Calculated properties

PBEsol on rescaled r2SCAN geometries (VASP) gives interstitial gold at an intrinsic stacking fault on the (111) plane of cubic Ge in Fd-3m, cubic (charge +1, relative to its lowest site in the bulk) (remark: not checked against measurements; the reference site may not be converged) a site energy ΔE for 6-fold Ge coordination, 0.0 Å from the central plane of the planar defect of -0.248 eV. r2SCAN-D4//ωB97X-D3(BJ) predicts that the gas-phase ion-pair formation e⁻ + TiF4(SMe2) → TiF4⁻ + Me2S⁺ + e⁻ (remark: not checked against measurements) has a 0 K thermochemical threshold energy of 7.81 eV. RPBE on rescaled r2SCAN geometries gives a free-standing 0.78 nm thick (001) film of MoSi2 in I4/mmm (6 atomic layers, both faces Si-terminated and cut 1.29 Å above the next Mo layer, with 9.7 H atoms/nm² adsorbed in an ordered layer on the top face, 300 K, current along [010]) (remark: not checked against measurements) a width-normalized ballistic conductance at ΔE_F = -0.2 eV of 4.77 G₀/nm, a width-normalized ballistic conductance at ΔE_F = -0.1 eV of 5.33 G₀/nm, a width-normalized ballistic conductance at ΔE_F = +0.1 eV of 7.18 G₀/nm and a width-normalized ballistic conductance at ΔE_F = +0.2 eV of 6.03 G₀/nm. DFT (PBEsol) predicts that the polar Pca2₁ phase of Hf0.5Zr0.5O2 with 6.25 cat.% Gd and 6.25 cat.% Ta (stress-free, one quasi-random Hf14Zr14Gd2Ta2O64 cell) (remark: not checked against measurements) has a bulk modulus (Voigt–Reuss–Hill average) of 209 GPa and an isotropic aggregate shear modulus, (G_V + G_R)/2 of 104 GPa.